According to r²SCAN, an N vacancy near the interface of Si3N4 on Si(001) (0.5 Å into the Si from interface 2, at a site bonded to 3 Si) (remark: one site in one model; the carrier is trapped on other atoms nearby; its rebonding leaves an atom further out short of a bond; not converged with the cell's size; the same calculation in HSE06 missed its lab check) has an energy of the 0/-1 charge transition level above the valence-band maximum of silicon of 0.24 eV.
At the TASK level, C at an interstitial site near the interface between (001)-oriented silicon and its SiO$_2$ overlayer in model 2 (1.3 Å into the Si from interface 1, bonded to 3 Si at charge +1, bonded to 3 Si at charge -2) (remark: one site in one model; one charge is only metastable; includes a wider rearrangement of the stack; the defect moves or rebonds away from this site; the same calculation in HSE06 missed its lab check) shows an energy of the +1/0 charge transition level above the valence-band maximum of silicon of -0.40 eV.
According to TASK, interstitial Si near the interface of Si4O5N2 on Si(001) (4.4 Å into the amorphous Si4O5N2 from interface 1, bonded to 1 N + 1 O at charge +2, bonded to 1 H + 1 N + 1 O + 1 Si at charge 0) (remark: one site in one model; one charge is only metastable; the defect moves or rebonds away from this site; the same calculation in HSE06 missed its lab check) has an energy of the +2/0 charge transition level above the valence-band maximum of silicon of -1.75 eV and an energy of the +1/0 charge transition level above the valence-band maximum of silicon of -2.94 eV.
At the HSE level, H_i near the interfaces of HfO$_2$ with a SiO$_2$ interlayer on Si(110) (1.2 Å into the Si from interface 1, the upper (110) face of Si against SiO2, bonded to 1 O at charge +1, bonded to 1 Si at charge -1) (remark: one site in one model; a metastable level; its depth differs with its charge; this method missed its lab check) shows an energy of the 0/-1 charge transition level above the valence-band maximum of silicon of 0.98 eV, a depth of the (0/-1) transition level below the Si conduction band edge of 0.15 eV, a defect level (0/-1) above E$_V$ of a-SiO$_2$ of 4.52 eV, an energy from the 0/-1 transition level up to the amorphous SiO$_2$ CBM of 2.96 eV, a defect level (0/-1) above E$_V$ of a-HfO$_2$ of 3.83 eV and an energy from the 0/-1 transition level up to the amorphous HfO$_2$ CBM of 1.72 eV.